| crystal | symmetry | system | method | remark | result | measured |
|---|---|---|---|---|---|---|
| CsRh2P2 | I4/mmm | - | DFT-r2SCAN | - | computed electronic band gap 0.0 eV | - |
| ZnGaNbW2O8 | Cmc2_1, no. 36 | - | Meep, on r2SCAN with the gap of HSE06 | - | metalens zone efficiency at 633 nm 67 % | - |
| HfCdP2 | P3m1, no. 156 | - | r2SCANh | - | total magnetic moment per atom 0.0 μB per atom | - |
| Sr3Ni2O6 | R-3c | temperature: 300 | Boltzmann equation in PET-OMat, on a structure that the potential relaxed and DFT didn't | without scattering by spins | b-axis lattice thermal conductivity at 300 K (machine-learned interatomic potential, phonon BTE) 3.59 W m⁻¹ K⁻¹; κL along c at 300 K (MLIP-BTE) 4.27 W m⁻¹ K⁻¹ | - |
| Au4Al3 | R-3m, no. 166 | - | DFT-r2SCAN | - | total magnetic moment per atom 0.0 μB per atom | - |
| PtPaSe (001) | P4/nmm, no. 129 | - | r2SCAN+rVV10 | - | E_vac − EF 4.5 eV | - |
| LiSrAsO4 | P63 | (10-10) surface | DFT-r2SCAN | - | surface energy 0.9 J m-2 | - |
| ScW2C3 | P-6m2, no. 187 | - | isotropic Eliashberg theory in r2SCAN | - | r2SCAN superconducting transition temperature from isotropic Eliashberg theory 8.7 K | - |
| CaY6O6N2 | Fm-3m | - | DFT-r2SCAN | - | total magnetic moment per atom 0.0 μB per atom | - |
| BaSr2Be4Si4B4O21 | Pmn2_1, no. 31 | - | DFT-r2SCAN | - | total magnetic moment per atom 0.0 μB per atom | - |
| RuO2 | P4_2/mnm, no. 136 | - | DFT-r2SCAN | - | density ρ 7.03 g/cc; E_compound − E_competing phases -208 meV per atom; atomization energy per atom 5.19 eV atom⁻¹; total DOS at the Fermi energy 0.38 per eV per atom | density = 6970 kg/m³ (tetragonal, 298 K), cohesive energy = 5.02 eV per atom (heats of formation) |
| Zn2TeS (110) | Pna2_1, no. 33 | - | DFT-r2SCAN | - | surface energy 0.3 J m-2 | - |